bare ($\bar{1}$11) surface of monoclinic HfO$_{2}$, C atom (bonded to 3 H and C; 2.2 Å above the adsorbate-free surface's top heavy atom; one of 2 alike) of intact adsorbed GaEt3, coverage 0.76 × 10¹⁴ cm⁻²; PBEsol ΔSCF on r2SCAN+rVV10 geometries (remark: not checked against measurements); C 1s core-level shift (CLS) referenced to the C atom with 3 H and one C as neighbors in an isolated GaEt3 molecule: -1.07 eV
HfZrO4 (space group Pc), Co on Hf's site, net spin 3 μB at charge -2 and 2 μB at charge -3; r2SCAN meta-GGA (remark: such energies were too low in their lab check); vertical defect-to-conduction-band transition energy, initial charge -3: 1.48 eV